Computed values

We ran DFT-r2SCAN on a Sb<sub>Se</sub><sup>0</sup> center (site 1 of 4) in a sheet of InSb<sub>5</sub>Se<sub>4</sub>Te<sub>5</sub> (30-atom supercell, elemental reference states) and found that its formation energy is 1.06 eV.

We ran PBEsol+D4 on a neutral S vacancy in USiS (P4/nmm) (24-atom cell, from the pure elements) (remark: doubtful: it includes the strain energy of another functional's geometry) and found that its formation energy is 5.04 eV.

We ran DFT (LDA) on a V<sub>N</sub><sup>0</sup> center (site 1 of 4) in Al<sub>3</sub>N<sub>2</sub>P (Cm, monoclinic) (36-atom supercell, elemental reference states) and found that its formation energy is 4.42 eV.

We ran PET-OMAD-S (machine-learned potential) on a Ga<sub>Zr</sub><sup>0</sup> center in GaNbZr (P4/nmm, tetragonal) (24-atom supercell, elemental reference states) and found that its formation energy is 1.72 eV.

We ran r²SCAN-L on a V<sub>Au</sub><sup>0</sup> center in Au<sub>3</sub>Mg<sub>2</sub>Ca<sub>3</sub> (P6<sub>3</sub>/mcm, hexagonal) (32-atom supercell, elemental reference states) (remark: doubtful: it includes the strain energy of another functional's geometry) and found that its formation energy is 1.68 eV.

When an In<sub>i</sub><sup>0</sup> center in In<sub>4</sub>Ba<sub>3</sub>Ge<sub>2</sub> (C2/m, monoclinic) (27-atom supercell, elemental reference states) is calculated with DFT-HSE06 (remark: doubtful: it includes the strain energy of another functional's geometry), the formation energy is 1.58 eV.

We ran DFT-PBEsol on a H<sub>i</sub><sup>0</sup> center in RuK<sub>2</sub>O<sub>2</sub>F<sub>4</sub> (C2/m, monoclinic) (36-atom supercell, elemental reference states) and found that its formation energy is -0.98 eV.

When a V<sub>Ti</sub><sup>0</sup> center (site 1 of 3) in Al<sub>2</sub>CrTi<sub>3</sub>C<sub>2</sub> (P3m1, trigonal) (32-atom supercell, elemental reference states) is calculated with DFT-PBEsol, the formation energy is 4.86 eV.